Simulation summary

compound, symmetry, method, result
orthorhombic ordered In₀.₅Ga₁.₅Sn, "Cmmm, #65", r2SCAN meta-GGA, mean Bader effective charge Q_B of In 0.15 e; mean Bader effective charge Q_B of Ga -0.05 e; mean Bader effective charge Q_B of Sn 0.00 e
cubic CsHgCl₃, "Pm3̄m, #221", r²SCAN+rVV10, occupation n_5p per Cs atom 6.0; occupied Cs 5p band centre relative to E_F -6.72 eV; occupation n_5d per Hg atom 10; occupied Hg 5d band centre relative to E_F -5.81 eV; occupation n_3p per Cl atom 5.7; occupied Cl 3p band centre relative to E_F -1.95 eV
C6H4Cu2N2S2, Ama2, r²SCAN+rVV10 shifted to the HSE06 gap, computed absorption onset relative to the band gap 0.13 eV; lowest photon energy with direct absorption coefficient α_dir ≥ 10 μm⁻¹ 3.33 eV; absorption coefficient at 589 nm from direct transitions 0.00 per μm; maximum theoretical PV efficiency for a 0.5-micrometer-thick absorber (direct absorption only) 10.0 %
orthorhombic Ba₃CuGa₄, "Pmmn, #59", r2SCAN meta-GGA, mean atomic volume 29 Å³/atom